Simulation summary

We ran HSE06 on RbTlCuAuI₄ (space group C2, No. 5) (-1% uniaxial strain along [100]) (remark: doubtful: the k-points may have missed a band edge, or a crossing of bands) and found that its computed direct band gap is 3.816 eV. When Bi₄O₂S₂TeSe (space group Cm, No. 8) is calculated with SCAN, the computed direct band gap is 0.931 eV. We ran r²SCAN on Li2BaCaAs2 (space group P-3m1) (on the lattice of Li2BaCaP2) and found that its computed direct band gap is 1.223 eV. When PbCdSn₂Se₄ (space group C2/m, No. 12) (+3% biaxial strain in the (010) plane) is calculated with AM05, the computed direct band gap is 0.644 eV. We ran HSEsol on ordered Si₀.₂₅Ge₀.₇₅ (space group R3̄m, No. 166) and found that its computed direct band gap is 1.104 eV. When antiperovskite Ca₃SnO (+0.75% biaxial strain in the (111) plane) is calculated with B1WC, the computed direct band gap is 0.596 eV, the E(ε) − E(0) is 0.918 meV per atom and the average of the two in-plane principal stresses (tension taken as positive) is 1.122 GPa. When RbNCO (space group R3m, No. 160) is calculated with LDA, the computed direct band gap is 4.473 eV. We ran rMGGAC on KAuI2 (space group P63/mmc) and found that its computed direct band gap is 4.073 eV. When ordered SnS₁.₅Se₀.₅ (space group P1̄, No. 2) (+0.8% biaxial strain in the (100) plane) is calculated with PBE0, the computed direct band gap is 2.366 eV. We ran r²SCAN+D3(BJ) on HHgCl₃ (space group P1̄, No. 2) and found that its computed direct band gap is 3.535 eV. When ordered Ba₀.₅Ca₀.₅S (space group R3̄m, No. 166) (+1.6% biaxial strain in the (0001) plane, other dimensions held) is calculated with DD-r²SCANH, the computed direct band gap is 4.359 eV. We ran r²SCAN0 on Zn₆SSe₄Te (space group P3m1, No. 156) and found that its computed direct band gap is 2.365 eV. We ran rMGGAC on Sn₃HfO₈ (space group P4̄m2, No. 115) (at 2.5 GPa) and found that its computed direct band gap is 3.892 eV. When Cu2HgBrCl2I (space group P1) (+1.6% biaxial strain in the (001) plane) is calculated with DD-RSH-CAM, the computed direct band gap is 2.838 eV. When Ba₂TlSbO₆ (space group I4/m, No. 87) (at 8 GPa) is calculated with HSE12s+SOC, the computed direct band gap is 2.276 eV. When delafossite copper indium oxide (space group R3̄m, No. 166) is calculated with r²SCAN, the computed direct band gap is 1.181 eV.